Calculated properties

With OFR2, we obtain for Hf6VSb2 (P-62m) a density of states within about 0.4 eV of the Fermi energy of 0.760 states/eV per atom. Calculations on Hf4Zr3C2N5 (I4mm) with r2SCAN+SOC yield a density of states within about 0.4 eV of the Fermi energy of 0.262 states/eV per atom. Calculations on CaLaAg4Si4 (P4/mmm) with r2SCAN+SOC yield a density of states within about 0.4 eV of the Fermi energy of 0.265 states/eV per atom. Calculations on a neutral vacant Sr site in SrAuAl4Ge2 (R-3m) (32-site supercell) with vdW-DF3-opt2 yield a density of states within about 0.4 eV of the Fermi energy of 0.283 states/eV per atom. With DFT-r2SCAN, we obtain for CrPt4 (C2/m) a density of states within about 0.4 eV of the Fermi energy of 1.117 states/eV per atom and a maximum site-projected spin moment of 3.159 μ_B. Calculations on a neutral vacant Fe site (10-fold site) in HfFe5B2 (Immm) (24-site supercell) with DFT-r2SCAN yield a density of states within about 0.4 eV of the Fermi energy of 0.444 states/eV per atom, a spin polarisation of the electronic states near the Fermi level of -18.49 %, a net spin magnetization integrated over the cell of 30.59 μ_B and a maximum site-projected spin moment of 2.533 μ_B. With DFT-PBEsol, we obtain for Rh at the Co position in CsCl-type CoFe (substituted fraction x = 1/16) a density of states within about 0.4 eV of the Fermi energy of 0.912 states/eV per atom, a spin polarisation of the electronic states near the Fermi level of -64.95 %, a net spin magnetization integrated over the cell of 70.58 μ_B and a maximum site-projected spin moment of 2.724 μ_B. With DFT-r2SCAN, we obtain for a neutral Ti vacancy (15-fold site) in Ti3Ni2Si3 (Cmcm) (48-atom cell) a density of states within about 0.4 eV of the Fermi energy of 0.618 states/eV per atom. With DFT-HSE06, we obtain for Ga substituting for Ir in Mo3Ir (Pm-3n) (1 in 8) a density of states within about 0.4 eV of the Fermi energy of 0.823 states/eV per atom. With DFT-PBEsol, we obtain for Pd substituting for Fe in L12 Ni3Fe (Pm-3m) (1 in 8) a density of states within about 0.4 eV of the Fermi energy of 0.936 states/eV per atom, a spin polarisation of the electronic states near the Fermi level of -51.75 %, a net spin magnetization integrated over the cell of 33.92 μ_B and a maximum site-projected spin moment of 2.884 μ_B. Calculations on Nb2WAlC2 (P63mc) with r2SCAN+rVV10 yield a density of states within about 0.4 eV of the Fermi energy of 0.380 states/eV per atom. Calculations on a neutral Cl vacancy in AmCl3 (P63/m) (24-atom cell) with PBEsol+SOC (remark: doubtful) yield a density of states within about 0.4 eV of the Fermi energy of 1.237 states/eV per atom. With rMS-RPBEl, we obtain for a neutral vacant Mg site in Mg3PtPd2Zn3 (P-62m) (27-site supercell) a density of states within about 0.4 eV of the Fermi energy of 0.337 states/eV per atom. With DFT (LDA), we obtain for Ir4Ag3 (Fmmm) a density of states within about 0.4 eV of the Fermi energy of 0.768 states/eV per atom. Calculations on a neutral vacant Zr site (site 3 of 3) in Zr2S3 (P-31c) (40-site supercell) with DFT-HSE06 yield a density of states within about 0.4 eV of the Fermi energy of 0.293 states/eV per atom. With r2SCAN+SOC, we obtain for La at the Ba position in BaCu (R-3m) (substituted fraction x = 1/14) a density of states within about 0.4 eV of the Fermi energy of 0.792 states/eV per atom. With DFT-HSE06, we obtain for Y6Ge3Se2Te (C2/m) a density of states within about 0.4 eV of the Fermi energy of 0.134 states/eV per atom. With SOGGA, we obtain for Pb at the Ga position (next to 1 N) in Ga7AlN5As3 (P3m1) (substituted fraction x = 1/14) a density of states within about 0.4 eV of the Fermi energy of 0.097 states/eV per atom. With DFT-HSE06, we obtain for Zr at the Ti position in Ti6Rh7Al16 (Fm-3m) (substituted fraction x = 1/6) a density of states within about 0.4 eV of the Fermi energy of 0.388 states/eV per atom. Calculations on Fe at the Cu position in Cu2Cr3SbS8 (R-3m) (substituted fraction x = 1/4) with DFT-r2SCAN yield a density of states within about 0.4 eV of the Fermi energy of 0.179 states/eV per atom, a spin polarisation of the electronic states near the Fermi level of -50.87 %, a net spin magnetization integrated over the cell of 21.01 μ_B and a maximum site-projected spin moment of 3.364 μ_B. Calculations on a neutral C-on-Bi antisite in MgLa2CBi (P4/mmm) (40-atom cell) with AM05 (remark: doubtful) yield a density of states within about 0.4 eV of the Fermi energy of 0.441 states/eV per atom. Calculations on Si at the Al position (next to 1 Ag, 6 Al and 5 Cu) in Ag3Cu2Al5 (Cm) (substituted fraction x = 1/15) with DFT-PBEsol yield a density of states within about 0.4 eV of the Fermi energy of 0.268 states/eV per atom. Calculations on Ba2As (I4/mmm) with DFT-r2SCAN yield a density of states within about 0.4 eV of the Fermi energy of 0.526 states/eV per atom. Calculations on Sn at the Ga position in Co2Ga2Ge (P-3m1) (substituted fraction x = 1/12) with r2SCAN+rVV10+SOC yield a density of states within about 0.4 eV of the Fermi energy of 0.591 states/eV per atom. With DFT (LDA), we obtain for HfTi2Fe3IrRh2Ga3 (Cm) a density of states within about 0.4 eV of the Fermi energy of 0.331 states/eV per atom. Calculations on Ta2MoSe4Te2 (P3m1) with optB88-vdW yield a density of states within about 0.4 eV of the Fermi energy of 0.599 states/eV per atom. Calculations on a neutral Ti-on-Ta antisite (next to 1 Ti and 7 W) in TiTa6W5 (Immm) (24-atom cell) with rev-vdW-DF2 yield a density of states within about 0.4 eV of the Fermi energy of 0.979 states/eV per atom. Calculations on a neutral vacant vanadium site (site 3 of 5) in V12Al3Ge (Pmmm) (32-site supercell) with optB88-vdW yield a density of states within about 0.4 eV of the Fermi energy of 1.336 states/eV per atom. With DFT-r2SCAN, we obtain for Ga at the Ge position in IrGe2 (Fm-3m) (substituted fraction x = 1/16) a density of states within about 0.4 eV of the Fermi energy of 0.442 states/eV per atom. With HSE06+D3(BJ), we obtain for Hf3TaS2Te6 (P2/m) a density of states within about 0.4 eV of the Fermi energy of 0.296 states/eV per atom. With SOGGA11, we obtain for Sr2RuPt3Ge4 (P-4m2) a density of states within about 0.4 eV of the Fermi energy of 0.433 states/eV per atom. With DFT-r2SCAN, we obtain for SrAuSbSe3 (P21/m) a density of states within about 0.4 eV of the Fermi energy of 0.083 states/eV per atom.